Calculated properties

HSE06 on r²SCAN geometries predicts that a Ga atom (bonded to 5 O; 3.13 Å from the defect) at an O vacancy holding two H (charge +2; as one H on metal and a hydroxyl; the missing O was bonded to 1 In and 2 Ga; nearest metals Ga at 1.8 Å, Ga at 1.9 Å, In at 2.3 Å, Ga at 3.1 Å and Ga at 3.3 Å) in amorphous In-Ga oxide (In:Ga = 1:5) (remark: such values missed their lab check; a learned potential made the glass; the sign means little, as η is near 1) has a gallium-71 quadrupolar coupling C_Q of 10.3 MHz.

HSE06 on r²SCAN geometries gives a Ga atom (bonded to 6 O; 3.83 Å from the defect) at an O vacancy (charge 0; the missing O was bonded to 3 Ga; nearest metals Ga at 1.4 Å, Ga at 1.5 Å, Ga at 2.8 Å, Ga at 3.2 Å and Ga at 3.3 Å) in amorphous Ga₂O₃ (a-Ga₂O₃) (remark: such values missed their lab check; a learned potential made the glass) a gallium-71 quadrupolar coupling C_Q of -22.2 MHz.